We ran optPBE-vdW on KZnInCl₆ (No. 149) and found that its hole mass (harmonic mean over directions) is 2.535 m_e, its shear modulus (Hill average) is 8.65 GPa, its Young's modulus (Hill average) is 22.97 GPa, its elastic constant C11 is 47.03 GPa and its elastic constant C12 is 23.76 GPa.
We ran DFT (PBEsol) on ordered CdTe₀.₇₅Se₀.₂₅ (No. 215) and found that its volume is 32.3 Å³/atom.
When ZrTi₂C (No. 65) is calculated with r2SCAN meta-GGA, the formation energy is -0.52 eV/atom.
When La₂Ag₃Pd (No. 25) (same cell size and shape as La₂Ag₃Ni) is calculated with HSE06 hybrid DFT, the computed band gap is 0.00 eV.